Computed values

triclinic Al2As4Ga3P (P1), neutral As-site vacancy (site 1 of 4), 30 atoms/cell; r2SCAN+rVV10 (remark: doubtful: the moment doesn't fit the electron count, so bands are partly filled on this k-mesh); net spin moment of the cell 0.841 μB; largest spin moment on one atom 0.100 μB
trigonal AsGa6P4Sb (P3m1), Ge dopant on a P site (site 4 of 4), substituted fraction x = 1/16; GGA-PBEsol (remark: doubtful); net spin moment of the cell 0.178 μB; largest spin moment on one atom 0.016 μB
monoclinic Al3N2P (Cm), neutral N-site vacancy (site 4 of 4), 36 atoms/cell; DFT-LDA (remark: doubtful: the moment doesn't fit the electron count, so bands are partly filled on this k-mesh); net spin moment of the cell 0.850 μB; largest spin moment on one atom 0.065 μB
Ca2MnSbO6 (C2/m), neutral O vacancy (3-fold site), 40-atom cell; r2SCAN+rVV10 (remark: not the ground state); net spin moment of the cell 16 μB; largest spin moment on one atom 3.423 μB
rhombohedral ClCuO2Sr2 (R-3m), S dopant on a Cl site, substituted fraction x = 1/4; GGA-PBEsol; net spin moment of the cell 0.999 μB; largest spin moment on one atom 0.189 μB
orthorhombic AlAsGa3P3 (Pmm2), neutral Ga antisite on the As site (next to 4 Al), 32 atoms/cell; r²SCAN (remark: doubtful: the moment doesn't fit the electron count, so bands are partly filled on this k-mesh); net spin moment of the cell 1 μB; largest spin moment on one atom 0.189 μB
trigonal S8TiVZr2 (P-3m1), Cl dopant on a S site (site 1 of 4), substituted fraction x = 1/24; DFT-LDA (remark: doubtful: the moment doesn't fit the electron count, so bands are partly filled on this k-mesh); net spin moment of the cell 3.625 μB; largest spin moment on one atom 1.067 μB
layered perovskite F4NiRb2, Al dopant on a Ni site, substituted fraction x = 1/4; r²SCAN; net spin moment of the cell 1 μB; largest spin moment on one atom 1.721 μB